Calculated properties

* ThSeF₂ in Pmmn: SevenNet-0+D3(BJ) (machine-learned potential) lowest optical-branch frequency at the BZ center (negative for an imaginary mode) 61.29 cm^-1
* RaPdO3 in P63mc: TM atomic volume 15 Å³/atom